Simulation summary

- monoclinic SrAl(HAsO4)(AsO4)·2H2O (space group P2_1): r2SCAN+rVV10 formation energy per atom -1.77 eV per atom
- monoclinic Ag2HgSe4Si (space group Pc): r2SCAN+rVV10 formation energy per atom -0.30 eV per atom
- hexagonal AlN2Sc3 (space group P6_3/mmc): r²SCAN formation energy per atom -1.57 eV per atom
- RhPd2 (space group I4/mmm): r²SCAN formation energy per atom 0.05 eV per atom